First-principles data

HSE06 run on tetragonal SrCuNiP2 [I-4m2], (100) face, film thickness 8.0 Å finished: calculated band-gap energy = 0.00 eV